ZrAu3 (P63/mmc) / r2SCAN meta-GGA / E_f -0.5 eV atom⁻¹
WAl (P-1), on the lattice of WPt / DFT-LDA / near-Fermi-level density of states (DOS, window half-width ≈ 0.4 eV) 0.506 states/eV per atom
Pt4AgTiCu4 (Pmmm), at 10 GPa / DFT (PBEsol) / lowest optical phonon frequency at Γ (imaginary shown as negative) 48.34 cm^-1
TiGaB (P-6m2), +1% biaxial strain in the (0001) plane / OFR2 / near-Fermi-level density of states (DOS, window half-width ≈ 0.2 eV) 0.167 states/eV per atom / average band velocity magnitude at E_F 3.158 10⁵ m/s / strain energy per atom 2.937 meV atom⁻¹ / half-trace of the in-plane stress tensor (compression negative) 4.244 GPa
CaRhSi (P4/nmm) / r2SCAN meta-GGA (remark: without LO-TO splitting) / highest optical phonon frequency at Γ 354 cm^-1
ZrGe2C3 (Imm2), on the lattice of ZrSi2C3 / GW (G₀W₀@r²SCAN) / calculated E_g (direct) 1.059 eV
ZnGa2SeSTe2 (P1), -2% biaxial strain in the (100) plane / r2SCAN meta-GGA (remark: without LO-TO splitting) / highest optical phonon frequency at Γ 329 cm^-1
CoRh3Fe2Ga2 (Fmmm) / r2SCAN meta-GGA / magnetic moment 1.2 μB/atom